| compound | space group | system | functional | remark | highest thermodynamically stable charge state [e] |
|---|---|---|---|---|---|
| monoclinic hafnium oxide | P2₁/c, no. 14 | nitrogen-yttrium pair (N_O–Y_Hf) | HSE06 | the host may rearrange around N_O–Y_Hf(+5); N_O–Y_Hf(+5) may not be converged; shallow levels aren't counted | 5 |